DFT results

Co3PtGeSi3 [R3, no. 146], ε_biax = -0.75% in the (11-20) plane
functional: PBE
length of lattice vector c: 8.033 Å
mass per unit volume: 9.065 g/cc
nearest-neighbor distance averaged over all atoms: 2.375 Å
shortest center-to-vertex distance in the Si coordination polyhedron: 2.354 Å
longest Si bond length in the first coordination shell: 3.015 Å
(11-20) out-of-plane strain: 0.770 %

Mg6Zn2CN [P4/mmm, no. 123], ε_biax = +1.6% in the (100) plane
functional: PBE
length of lattice vector c: 8.850 Å
mass per unit volume: 2.984 g/cc
nearest-neighbor distance averaged over all atoms: 2.347 Å
shortest center-to-vertex distance in the N coordination polyhedron: 2.152 Å
longest N bond length in the first coordination shell: 2.210 Å
(100) out-of-plane strain: -1.043 %

ordered CoGe0.25Si0.75 [R3, no. 146], ε_biax = +3% in the (10-10) plane
functional: PBEsol
length of lattice vector c: 7.943 Å
mass per unit volume: 7.206 g/cc
nearest-neighbor distance averaged over all atoms: 2.312 Å
shortest center-to-vertex distance in the Si coordination polyhedron: 2.277 Å
longest Si bond length in the first coordination shell: 2.855 Å
(10-10) out-of-plane strain: -2.114 %

TlTe [I4/mcm, no. 140], ε_biax = +1% in the (100) plane
functional: PBE
length of lattice vector c: 6.262 Å
mass per unit volume: 7.970 g/cc
nearest-neighbor distance averaged over all atoms: 3.290 Å
shortest center-to-vertex distance in the Tl coordination polyhedron: 3.501 Å
longest Tl bond length in the first coordination shell: 3.810 Å
(100) out-of-plane strain: -0.927 %
lab value: unstrained TlTe (body-centred tetragonal, I4/mcm): a = 12.95, c = 6.175 Å; unstrained TlTe (tetragonal, I4/mcm): density 8.42 g/cm³

ordered WS0.5Se1.5 [P-6m2, no. 187], [11-20] axis strained uniaxially by -2%
functional: PBE+D3(BJ)
length of lattice vector c: 25.33 Å
mass per unit volume: 9.290 g/cc
nearest-neighbor distance averaged over all atoms: 2.485 Å
shortest center-to-vertex distance in the S coordination polyhedron: 2.409 Å
longest S bond length in the first coordination shell: 2.424 Å
average lateral strain: 0.316 %

ordered ZrSSe0.5Te0.5 [P3m1, no. 156]
functional: PBE+D3(BJ)
remark: doubtful
length of lattice vector c: 12.14 Å

SrPt2As2 [P4/nmm], -1.5% uniaxial strain along [100]
functional: PBE
length of lattice vector c: 10.01 Å
mass per unit volume: 10.19 g/cc
nearest-neighbor distance averaged over all atoms: 2.702 Å
shortest center-to-vertex distance in the As coordination polyhedron: 2.519 Å
longest As bond length in the first coordination shell: 2.621 Å
average lateral strain: 0.566 %

ordered KCl0.5Br0.5 [R-3m, no. 166], [11-20] axis strained uniaxially by +3%
functional: PBE
length of lattice vector c: 22.37 Å
mass per unit volume: 2.294 g/cc
nearest-neighbor distance averaged over all atoms: 3.223 Å
shortest center-to-vertex distance in the Br coordination polyhedron: 3.306 Å
longest Br bond length in the first coordination shell: 3.332 Å
average lateral strain: -0.899 %

LiAu2Sb2 [I4/mmm, no. 139], at a pressure of 1.5 GPa
functional: PBE
remark: doubtful
length of lattice vector c: 12.24 Å

ordered In0.5Al0.5P0.5Sb0.5 [P-4m2, no. 115], [100] axis strained uniaxially by -1%
functional: PBEsol
length of lattice vector c: 12.08 Å
mass per unit volume: 4.545 g/cc
nearest-neighbor distance averaged over all atoms: 2.536 Å
shortest center-to-vertex distance in the Al coordination polyhedron: 2.448 Å
longest Al bond length in the first coordination shell: 2.630 Å
average lateral strain: 0.275 %

NaAgClI [R3m, no. 160], at a pressure of 2 GPa
functional: PBE
remark: doubtful
length of lattice vector c: 19.68 Å

HfZr2TiO8 [I-4], +1% biaxial strain in the (110) plane
functional: PBE
length of lattice vector c: 10.64 Å
mass per unit volume: 6.571 g/cc
nearest-neighbor distance averaged over all atoms: 1.979 Å
shortest center-to-vertex distance in the Ti coordination polyhedron: 1.850 Å
longest Ti bond length in the first coordination shell: 1.878 Å
(110) out-of-plane strain: -1.416 %